First-principles data

Q: What does HSE06 give for Mg on C's site next to Si on C's site in C (Fd-3m) (charge +1, spin 1/2, about Cs symmetry, nucleus: C with 3 C at 1.47 to 1.62 Å and 1 Mg at 1.85 Å, with the most spin) (remark: probably depends on the cell's size)?
A: The smallest-magnitude principal value of the ¹³C hyperfine tensor is 18.1 MHz, the ¹³C hyperfine tensor eigenvalue with the second-largest absolute value is 18.7 MHz, the ¹³C hyperfine tensor eigenvalue with the largest absolute value is 113 MHz and the core spin-polarisation contribution to the ¹³C Fermi contact term is -36.9 MHz.